| Compound | Space group | Case | Method | Result |
|---|---|---|---|---|
| CaMg₂Cu₄ | I4/mmm | - | r²SCAN | volume 16.8 Å³/atom |
| SrCaN4 | C2 | +2% uniaxial strain along [010] | WC | theoretical band gap 0.00 eV |
| bismuthinite (bismuth sulfide) | - | -1.6% uniaxial strain parallel to [001] | r2SCAN+D3(BJ) | energy relative to the unstrained cell 1.155 meV/atom; uniaxial stress, positive in tension -0.934 GPa |
| MgAgSe₂O₆ | C2/m | - | SCAN | theoretical band gap 0.00 eV |
| KBeSb | P6̄m2 | - | LDA | mean electron effective mass 0.43 m_e |
| Al4P3As | R3m | at 8 GPa | PET-OMAD-S+D3(BJ) (machine-learned potential) | volume 18.9 Å³/atom |
| Ga₃AsSb₂ | P3m1 | at 8 gigapascals | HISS+SOC | theoretical band gap 0.42 eV |
| TaCuGe₂ | P4/nmm | - | WC | formation energy -0.22 eV/atom |